Calculated properties

formula, space group, system, theory, remark, result
Si vacancy (V_Si) near the SiO2/4H-SiC(1-100) interface, -, "5.5 Å past interface 1 into 4H-SiC, position bonded to 4 carbon atoms", HSE06, one site in one model; one charge is only metastable; this method missed its lab check, "vertical -3 → -4 trap level referenced to the VBM of 4H-SiC 3.78 eV; E_relax after vertical transition (-3 → -4) 0.41 eV; vertical -4 → -3 trap level referenced to the VBM of 4H-SiC 3.00 eV; E_relax after vertical transition (-4 → -3) 0.37 eV; total mass-weighted displacement, -3/-4 1.0 amu^½ Å"
zb-ZnO:Ge with Ge on 2.08% of cation sites and compensating cation vacancies on 2.08%, -, "cell and ions relaxed to zero stress, single Zn46GeO48 SQS cell", r2SCAN+rVV10, -, effective coordination number of Zn 4.0; mean bond distance of Zn to its bonded neighbours 1.963 angstrom; effective coordination number of Ge 4.0; mean bond distance of Ge to its bonded neighbours 1.774 angstrom; effective coordination number of O 3.9; mean bond distance of O to its bonded neighbours 1.956 angstrom
HfZrO4, Pc, "Sc on Hf's site next to interstitial H, net spin 1 μB at charge -1 and 0 μB at charge -2", DD-r2SCAN, "one charge is never the lowest (negative U); a lower electronic state was found; such barriers missed their lab check, and real ones can be far lower", "activation barrier for capture of an electron at charge -1, Marcus model 0.00 eV"
polar orthorhombic (Pca21) Hf0.5Zr0.5O2 with Gd on 12.5% of the cation sites and compensating vacancies on 3.12% of the O sites, -, "film orientation (111), biaxial strain 0%, one Hf14Zr14Gd4O62 SQS, switching path: uniform, via tetragonal", HSE06 on r2SCAN+rVV10 geometries, not checked against measurements; the tetragonal structure is distorted; the reversed state isn't stable, energy barrier to attain the tetragonal phase 22.2 meV per formula unit